DFT results

## PbF₂(111) in the β phase, reaction Pb(C2H5)* + F* + Zn(C2H5)2(g) → Pb(C2H5)2* + ZnF(C2H5)(g) at a top Pb atom (originally bonded to 7 F), surface area of 1.35 nm² per cell
ωB97M-V//r2SCAN+rVV10 results
remark: not checked against measurements; a state may be metastable; includes a rearrangement of the surface; may include a rearrangement of the surface
ligand-uptake reaction energy: 1.17 eV

## InF₃(011̄2) facet, reaction In* + F* + Hdmae(g) → In(dmae)* + HF(g) (dmae = 2-dimethylaminoethoxide) at a top In atom (originally bonded to 6 F), surface area of 1.17 nm² per cell
ωB97M-V//r2SCAN+rVV10 results
remark: not checked against measurements
ligand-uptake reaction energy: -0.81 eV

## MgF₂(110) facet, reaction Mg* + F* + NH3(g) → Mg(NH2)* + HF(g) at a top Mg atom (originally bonded to 5 F), surface area of 1.58 nm² per cell
HSE06-D3(BJ)//r2SCAN+rVV10 results
remark: not checked against measurements; a state may be metastable
ligand-uptake reaction energy: 1.77 eV

## α-AlF3(01-12) at its sixfold site, reaction Al(CH3)* + F* + CH4(g) → Al(CH3)2* + HF(g) at a top Al atom (originally bonded to 6 F), 1.92 nm² cell
r2SCAN+rVV10 results
remark: not checked against measurements
ligand-uptake reaction energy: 3.19 eV

## CaF2(111), reaction Ca(HCOO)* + F* + HCOOH(g) → Ca(HCOO)2* + HF(g) at a top Ca atom (originally bonded to 7 F), 1.52 nm² cell
rev-vdW-DF2//r2SCAN+rVV10 results
remark: not checked against measurements
ligand-uptake reaction energy: 0.16 eV

## GaN(0001) with three F for every four top Ga atoms, reaction Ga(OCH3)* + F* + CH3OH(g) → Ga(OCH3)2* + HF(g) at a top Ga atom (originally bonded to 3 N and 3 F), surface area of 1.40 nm² per cell
ωB97M-V//r2SCAN+rVV10 results
remark: not checked against measurements; the polar slab has an unscreened field
ligand-uptake reaction energy: -0.19 eV

## non-crystalline ZrF₄, reaction Zr* + F* + HI(g) → ZrI* + HF(g) at a top Zr atom (originally bonded to 6 F), surface area of 1.39 nm² per cell
rev-vdW-DF2//r2SCAN+rVV10 results
remark: not checked against measurements; one site of one small amorphous model
ligand-uptake reaction energy: 0.41 eV

## six-coordinated surface site of ScF₃(100), reaction ScBr2* + F* + SiBr4(g) → ScBr3* + SiFBr3(g) at a top Sc atom (originally bonded to 6 F), surface area of 1.62 nm² per cell
RPBE//r2SCAN+rVV10 results
remark: not checked against measurements; a state may be metastable
ligand-uptake reaction energy: 0.83 eV

## SrF₂(111) facet, reaction Sr* + CO(g) → Sr(CO)* at a top Sr atom (originally bonded to 7 F), surface area of 1.29 nm² per cell
r2SCAN+rVV10 results
remark: not checked against measurements
ligand-uptake reaction energy: -0.22 eV

## fluorinated α-Al₂O₃(0001), θ(F) = 10.2 nm⁻², reaction Al(CH3COO)2* + F* + CH3COOH(g) → Al(CH3COO)3* + HF(g) at a top Al atom (originally bonded to 3 F and 3 O), 1.37 nm² cell of a rebuilt version of the surface
rev-vdW-DF2//r2SCAN+rVV10 results
remark: not checked against measurements; the surface has many rebuilt forms, and lower ones may exist
ligand-uptake reaction energy: 0.20 eV

## fluorinated monoclinic HfO2(-111), with 18.3 F per nm², reaction Hf(C2H5)3* + F* + Zn(C2H5)2(g) → Hf(C2H5)4* + ZnF(C2H5)(g) at a top Hf atom (originally bonded to 6 F; already out on the surface, 6.3 Å from its lattice site), in a rebuilt form of the surface, 1.31 nm² cell
RPBE//r2SCAN+rVV10 results
remark: not checked against measurements; includes a rearrangement of the surface; the surface has many rebuilt forms, and lower ones may exist; the surface is metastable, as it has a lower form
ligand-uptake reaction energy: 2.18 eV

## MgCl₂(101̄4) facet, reaction Mg* + Cl* + Hdmae(g) → Mg(dmae)* + HCl(g) (dmae = 2-dimethylaminoethoxide) at a top Mg atom (originally bonded to 5 Cl), surface area of 1.56 nm² per cell
HSE06-D3(BJ)//r2SCAN+rVV10 results
remark: not checked against measurements
ligand-uptake reaction energy: -0.61 eV

## MnCl₂(101̄4) facet, reaction Mn* + Cl* + H2(g) → MnH* + HCl(g) at a top Mn atom (originally bonded to 5 Cl), surface area of 1.58 nm² per cell
rev-vdW-DF2//r2SCAN+rVV10 results
remark: not checked against measurements
ligand-uptake reaction energy: 1.90 eV

## β-ZrF4(100) with one added ZrF4 unit, reaction Zr(OCH3)* + F* + Si(CH3)3(OCH3)(g) → Zr(OCH3)2* + SiF(CH3)3(g) at the added Zr atom (originally bonded to 6 F), 1.54 nm² cell
RPBE//r2SCAN+rVV10 results
remark: not checked against measurements; a state may be metastable
ligand-uptake reaction energy: -0.35 eV

## bare bixbyite In₂O₃(111) surface, reaction In(OCH3)* + CH3OH(g) → In(OCH3)2* + H* (on O) at a top In atom (originally bonded to 5 O), surface area of 1.78 nm² per cell
RPBE//r2SCAN+rVV10 results
remark: not checked against measurements; a state may be metastable
ligand-uptake reaction energy: -0.06 eV

## a-SiO₂ with 1.4 free OH/nm², reaction Si(tfac)2* + Htfac(g) → Si(tfac)3* + H* (on O) (tfac = trifluoroacetylacetonate) at a top Si atom (originally bonded to 4 O), surface area of 1.45 nm² per cell
rev-vdW-DF2//r2SCAN+rVV10 results
remark: not checked against measurements; a state may be metastable; another Si also takes a fifth neighbour, which the equation doesn't show; crowded by its periodic images; one patch of a glass that a learned potential made; the site is in a strained three-membered ring; the surface is metastable, as it has a lower form
ligand-uptake reaction energy: -0.65 eV